First-principles data

## wurtzite GaN (#186), Ca_Ga-Fe_Ga pair, q = -1, S = 5/2, approximate Cs symmetry
r²SCAN on HSE06 geometries results
combined contribution of all calcium atoms to the net spin magnetisation: 0.01 electrons
combined contribution of all iron atoms to the net spin magnetisation: 3.95 electrons
combined contribution of all gallium atoms to the net spin magnetisation: 0.13 electrons
combined contribution of all nitrogen atoms to the net spin magnetisation: 0.91 electrons